Simulation summary

With r2SCAN+rVV10, we obtain for the reaction O-Mn(C5H5)* + H2 → O-MnH* + CpH (co-reactant's ligand exchange; following O-H* + MnCp2 → O-Mn(C5H5)* + CpH; the grafted Mn is bonded to one O and one OH of the surface) on hydroxylated (101) surface of α-cristobalite SiO2, 4.9 OH nm⁻², all single silanols (1.63 nm² simulation cell) (remark: the reference surface isn't in its lowest form; the reference surface relaxed to a lower form) a TS distance between the H and C atoms that become bonded of 1.36 Å, a TS distance between the Mn and H atoms that become bonded of 1.82 Å, a d(H–H) at the TS (bond cleaved) of 1.12 Å, a length of the shortest of 5 scissile Mn–C bonds in the TS geometry of 2.35 Å, a TS bond length r(Mn–C), longest of 5 bonds broken in the reaction of 3.12 Å and a lower bound on the TS imaginary frequency of 958 cm⁻¹.
With r2SCAN+rVV10, we obtain for the reaction N2H4(g) + CH3* → N2H3* + CH4(g) (exchange with a surface group; the molecule's H atom bonds to the surface group's C atom, and the rest of the molecule stays on the surface) at a surface Ga atom on otherwise H-covered GaN(0001) (H on three top atoms in four, a neighbouring Ga bears H, 1.05 nm² cell) a TS distance between the H and C atoms that become bonded of 1.39 Å, a transition-state interatomic distance of the N–H bond broken in the reaction of 1.40 Å, a transition-state interatomic distance of the Ga–C bond broken in the reaction of 2.21 Å and a lower bound on the TS imaginary frequency of 1341 cm⁻¹.
With r2SCAN+rVV10, we obtain for the reaction Ge-H* + InMe3 → Ge-InMe2* + CH4 (ligand exchange on a hydrogen-ended surface) on H-terminated Ge(111) with one H per top-layer Ge atom (1.25 nm² simulation cell) a TS distance between the H and C atoms that become bonded of 1.65 Å, a TS distance between the In and Ge atoms that become bonded of 3.09 Å, a transition-state interatomic distance of the Ge–H bond broken in the reaction of 1.83 Å, a transition-state interatomic distance of the In–C bond broken in the reaction of 2.36 Å and a lower bound on the TS imaginary frequency of 1033 cm⁻¹.
With r2SCAN+rVV10, we obtain for the reaction AsH2C(CH3)3(g) + CH3* → AsHC(CH3)3* + CH4(g) (exchange with a surface group; the molecule's H atom bonds to the surface group's C atom, and the rest of the molecule stays on the surface) at a surface In atom on otherwise bare InP(111)A-(2 × 2) surface (neighbouring P site occupied by H, cell area 1.80 nm²) a TS distance between the H and C atoms that become bonded of 1.50 Å, a transition-state interatomic distance of the As–H bond broken in the reaction of 1.80 Å, a transition-state interatomic distance of the In–C bond broken in the reaction of 2.39 Å and a lower bound on the TS imaginary frequency of 1141 cm⁻¹.